Calculated properties

crystal & symmetry & system & theory & remark & result \\
\hline
rhombohedral PtIn$_{2}$GeO$_{6}$ & R3 & +1.2% uniaxial strain parallel to [0001] & DFT (LDA) & - & energy relative to the unstrained cell 0.557 meV/atom; uniaxial stress, positive in tension 1.275 GPa \\
orthorhombic Sc$_{2}$Te$_{3}$ & Fddd & applied [100]–[001] shear of +3.6% & PET-OMAD-S (machine-learned potential) & - & energy relative to the unstrained cell 3.533 meV/atom; shear stress 1.106 GPa \\
cubic Sr$_{2}$RuAlO$_{6}$ & Fm$\bar{3}$m & biaxial ε$_{∥}$ = +2%, (001) plane & MACE-MPA-0 (machine-learned potential) & not the ground state & energy relative to the unstrained cell 7.172 meV/atom; mean in-plane stress, positive in tension 4.702 GPa \\
21H-SiC & P3m1 & biaxial ε$_{∥}$ = +1.5%, (0001) plane & DFT-r2SCAN & - & energy relative to the unstrained cell 8.726 meV/atom; mean in-plane stress, positive in tension 8.758 GPa \\
orthorhombic MgRuCuZn & Pmmm & biaxial ε$_{∥}$ = +3.6%, (001) plane & PET-MAD-S 1.6 (machine-learned potential) & - & energy relative to the unstrained cell 22.00 meV/atom; mean in-plane stress, positive in tension 6.494 GPa \\
rokühnite (H$_{4}$FeO$_{2}$Cl$_{2}$) & - & +3% uniaxial strain parallel to [001] & vdW-DF-cx & doubtful & energy relative to the unstrained cell 1.223 meV/atom \\
tetragonal Sc$_{2}$ZrPd & P4/mmm & biaxial ε$_{∥}$ = -1%, (001) plane & PET-OMAD-S (machine-learned potential) & - & energy relative to the unstrained cell 0.641 meV/atom; mean in-plane stress, positive in tension -0.572 GPa \\
monoclinic Cs$_{2}$U$_{2}$O$_{7}$ & C2/m & biaxial ε$_{∥}$ = +2.25%, (001) plane & DFT (LDA) & - & energy relative to the unstrained cell 11.80 meV/atom; mean in-plane stress, positive in tension 4.351 GPa \\
orthorhombic ZnSiP$_{2}$ & Pna2$_{1}$ & -0.75% uniaxial strain parallel to [100] & MACE-MPA-0 (machine-learned potential) & - & energy relative to the unstrained cell 0.364 meV/atom; uniaxial stress, positive in tension -0.794 GPa \\
Li4Sr4Bi3Sb & I4mm & +1.5% uniaxial strain along [100] & PET-OMAD-S (machine-learned potential) & - & energy relative to the unstrained cell 1.125 meV/atom; uniaxial stress, positive in tension 0.827 GPa \\
CoCu3Al6 & P3m1 & -0.5% uniaxial strain along [1-100] & EAM (force field) & - & energy relative to the unstrained cell 0.025 meV/atom; uniaxial stress, positive in tension -0.121 GPa \\
orthorhombic Nb$_{3}$Mo$_{2}$Ru & Cmmm & biaxial ε$_{∥}$ = +1.5%, (001) plane & PET-OMAD-S (machine-learned potential) & - & energy relative to the unstrained cell 9.043 meV/atom; mean in-plane stress, positive in tension 5.941 GPa \\